formula  space group  theory  result
Cd2 Hf2 Mn1  I4/mmm  r2SCAN meta-GGA  cell volume per atom 19.8 A^3/atom
Y16Ni15HfO56  R-3m  r2SCAN+U  E_f -2.32 eV atom⁻¹
Ga1 K1 O5 Rb2  P-1  r2SCAN meta-GGA  E_f -1.35 eV atom⁻¹
PtTl  P63/mmc  r2SCAN meta-GGA  shear modulus μ 31 GPa; elastic modulus 84 GPa